Simulation summary

Formula & Symmetry & Case & Theory & Result \\
\hline
Ti2Se & P63/mmc & -3.6% biaxial strain in the (0001) plane & OFR2 & average DOS within approximately ±0.2 eV of the Fermi level 0.511 states/eV per atom; strain energy 32.22 meV/atom; mean in-plane stress σ∥ (positive = tensile) -8.602 GPa \\
VPd2Ag & P4/mmm & - & DFT (LDA) & average DOS within approximately ±0.2 eV of the Fermi level 0.908 states/eV per atom; average Fermi velocity 3.514 10⁵ m/s; shear modulus (VRH average) 71.73 GPa; aggregate Young's modulus Y (VRH) 191.9 GPa; elastic stiffness constant C11 328.7 GPa; elastic stiffness constant C12 109.4 GPa \\
Zr2TiRh3 & P4/mmm & - & DFT-PBEsol & average DOS within approximately ±0.2 eV of the Fermi level 0.959 states/eV per atom; ħω_p (directional average) 4.178 eV; bare in-plane plasma frequency ωp,ab 4.716 eV; ωp ∥ c 2.811 eV; ρ × λ (directional average) 10.23 10⁻¹⁶ Ω m²; basal-plane ρλ 8.146 10⁻¹⁶ Ω m² \\
VW2 & I4/mmm & - & vdW-DF3-opt1 & average DOS within approximately ±0.2 eV of the Fermi level 0.432 states/eV per atom; average Fermi velocity 7.284 10⁵ m/s \\